Computed values

According to HSE06, ordered Hf₀.₅Ti₀.₅Ge₂ (space group C2/m) (remark: doubtful: it includes the strain energy of another functional's geometry) has an enthalpy of formation of -0.25 eV per atom.
At the HSEsol+SOC level, the (100) surface of CsRbOsO₄ (space group I4̄) (13.2 Å film) shows a calculated Eg of 2.35 eV.
According to HSE06, a slab cut parallel to the (101) plane of EuRu₂As₂ (about 8 Å thick) has a total magnetic moment per atom of 1.57 Bohr magnetons per atom.
According to WC, the (112̄0) surface of Hf₂ZrC₂N (space group P3̄m1) (9.8 Å film) has a mean density of states in a window of roughly ±0.2 eV centred on EF of 0.322 states/eV per atom.
At the HSE06 level, Cs₂GeCl₅I (space group I4mm) shows a CBM effective mass of 0.59 m₀.
At the PBEsol level, the (001) surface of ScTi₃ (space group Pmmn) (5.2 Å film) shows a work function Φ of 3.35 eV.
According to MACE-MPA-0 (machine-learned potential), Al₂ZrO₅ (space group Cmcm) has an atomic volume of 11.6 Å³/atom.
According to GAM, zirconium at the indium position (site 2 of 3) in Ag₃CuIn₄Te₈ (space group P4̄) (1 in 8) has a net magnetic moment of the simulation cell (spin only) of 0.927 μB and a maximum atom-resolved spin moment of 0.556 μB.